| Compound | Case | Method | Remark | Adsorption energy for molecular (undissociated) adsorption, negative if favourable [eV] |
|---|---|---|---|---|
| methylated a-SiO2 representing SiOCH, with surface densities of 2.8 nm⁻² for Si-CH3 and 1.4 nm⁻² for OH | methanethiol adsorbed, A = 1.45 nm² per cell | rev-vdW-DF2//r2SCAN+rVV10 | not checked against measurements; one patch of a glass that a learned potential made; the slab may have a lower form | -0.55 |
| bare TiN(100) | WF6 adsorbed on a full inhibitor layer of aniline (bound by aniline → C6H6N* + ½ H2; 4.5 per nm²), 1.78 nm² cell | rev-vdW-DF2//r2SCAN+rVV10 | not checked against measurements | -0.48 |
| clean (110) surface of tungsten | tetrakis(ethylmethylamido)hafnium adsorbed on a full inhibitor layer of acetylacetone (enol) (bound by Hacac → C5H7O2* + ½ H2; 2.7 per nm²), less one molecule per cell,, A = 1.48 nm² per cell | r2SCAN+rVV10 | not checked against measurements | -1.07 |
| clean (110) surface of molybdenum | bis(ethylbenzene)molybdenum adsorbed on a full inhibitor layer of butanal (bound by butanal → C4H7O* + ½ H2; 5.9 per nm²), A = 1.54 nm² per cell | rev-vdW-DF2//r2SCAN+rVV10 | not checked against measurements | -0.57 |
| clean (0001) surface of ruthenium | (cyclopentadienyl)tris(dimethylamido)hafnium adsorbed on a full inhibitor layer of 1,3-dimethylimidazol-2-ylidene (bound by IMe → C5H7N2* + ½ H2; 3.8 per nm²), less one molecule per cell,, A = 1.57 nm² per cell | optB88-vdW//r2SCAN+rVV10 | not checked against measurements | -1.31 |
| amorphous Al2O3 with 7.2 OH per 100 Å² of surface | H2O adsorbed on a full inhibitor layer of aniline (bound by aniline + OH* → C6H6N* + H2O; 4.5 per nm²), A = 1.11 nm² per cell | rev-vdW-DF2//r2SCAN+rVV10 | r2SCAN+rVV10 missed its lab check on layers' densities and losses; one patch of a glass that a learned potential made; the slab has a lower form | -0.86 |
| amorphous Si3N4 with 4.3 NH2 and 4.3 NH per nm² | RuO4 adsorbed on a full inhibitor layer of acetylacetone (enol) (bound by Hacac + NH2* → C5H7O2* + NH3; 3.4 per nm²), less one molecule per cell,, 1.16 nm² cell | HSE06-D3(BJ)//r2SCAN+rVV10 | not checked against measurements; one patch of a glass that a learned potential made; the slab has a lower form | -0.49 |
| clean (111) surface of copper | tricarbonyl(trimethylenemethane)ruthenium adsorbed on a full inhibitor layer of butylamine (bound by BuNH2 → C4H10N* + ½ H2; 6.1 per nm²), A = 1.48 nm² per cell | optB88-vdW//r2SCAN+rVV10 | not checked against measurements | -0.40 |
| hydroxylated monoclinic ZrO2(-111), with 4.5 bridging OH per nm² | tricarbonyl(trimethylenemethane)ruthenium adsorbed on a full inhibitor layer of acetic acid (bound by AcOH + OH* → C2H3O2* + H2O; 4.5 per nm²), 1.33 nm² cell | r2SCAN+rVV10 | not checked against measurements | -0.76 |
| amorphous HfO2 with 6.7 OH per 100 Å² of surface | HfI4 adsorbed on a full inhibitor layer of trimethoxy(propyl)silane (bound by Si(nPr)(OMe)3 + H* → SiC5H13O2* + CH4O; 2.5 per nm²), A = 1.19 nm² per cell | optB88-vdW//r2SCAN+rVV10 | not checked against measurements; one patch of a glass that a learned potential made | -0.74 |
| OH-covered Cu2O(100) (5.6 bridging OH per nm²), a model for native Cu oxide | bis(ethylcyclopentadienyl)ruthenium adsorbed on a full inhibitor layer of acetylacetone (enol) (bound by Hacac + OH* → C5H7O2* + H2O; 2.8 per nm²), less one molecule per cell,, A = 1.43 nm² per cell | r2SCAN+rVV10 | not checked against measurements | -0.93 |
| dimerized Si(100)-(2×1) surface saturated with one H atom per dimer atom | bis(2,4-dimethylpentadienyl)ruthenium adsorbed, A = 1.18 nm² per cell | r2SCAN+rVV10 | not checked against measurements; crowded by its periodic images | -0.58 |
| amorphous WO3 surface bearing 4.1 OH groups per square nanometer, a model of the native oxide on W metal | MoO2Cl2 adsorbed on a full inhibitor layer of acetic acid (bound by AcOH + OH* → C2H3O2* + H2O; 3.4 per nm²), A = 1.46 nm² per cell | r2SCAN+rVV10 | not checked against measurements; one patch of a glass that a learned potential made | -0.93 |